According to r2SCAN molecular dynamics, the recoil ejection of OH from the surface of hydroxylated MgO(111), with 13.1 bridging OH per nm² (kick along the outward normal to the group OH as a whole, which has 3 O-Mg bonds to the surface and whose O lies 0.96 Å below the highest atom, 0.91 nm² cell at 0 K, one trajectory after a recoil of 6.9 eV) (remark: the fragment may still share charge with the slab where its flight was stopped) has a net rise of the OH over the first 6.21 fs of 0.54 angstrom, a net rise of the OH over the first 13.02 fs of 1.07 angstrom, a net rise of the OH over the first 19.26 fs of 1.51 angstrom, a net rise of the OH over the first 27.44 fs of 2.04 angstrom, a net rise of the OH over the first 36.31 fs of 2.57 angstrom and a net rise of the OH over the first 45.31 fs of 3.06 angstrom.